Simulation summary

When a Zn atom (bonded to 4 O; 3.61 Å from the defect) at an O vacancy (charge +2; the missing O was bonded to 1 In and 2 Ga; nearest metals Ga at 1.6 Å, Ga at 2.1 Å, In at 2.3 Å, In at 3.3 Å and Zn at 3.6 Å) in a-InGaZnO₄ (cooling rate 270 K/ps) is calculated with HSE06 on r2SCAN geometries (remark: such values missed their lab check; a learned potential made the glass; includes a lasting rearrangement of the glass), the C_Q(⁶⁷Zn) is 20.7 MHz.